formula, space group, case, method, HSE06 donor charge transition level below the conduction band minimum [eV], deepest defect level from the nearest band edge (HSE06) [eV]
β-GeSe2, P21/c, interstitial Ni, the study of a defect in HSE06 (with r²SCAN+rVV10's lattice and size correction), 0.61, 0.61